orthorhombic O8Ru3W (space group Immm) was studied in PBEsol (remark: doubtful: the cell and its end members may not have kept one structure), where its formation energy referenced to the P42/mnm phases of RuO2 and WO2 equals -54.19 meV/atom.
Within HISS, tetragonal O4RuW (space group I41md) (remark: doubtful: the cell and its end members may not have kept one structure) is found to have a formation energy referenced to the P42/mnm phases of RuO2 and WO2 of -315.2 meV/atom.